When the (001) surface of BeO in P42/mnm (8.1 Å film) is calculated with HSEsol, the electron affinity χ is 1.3 eV. Measurements on BeO (P63mc) find an electron affinity of 1.5 eV. We ran GGA-PBEsol on a (112̄0)-oriented MgPbSSe surface in R3m, no. 160 (6.0 Å thin film) and found that its electron affinity χ is 3.7 eV.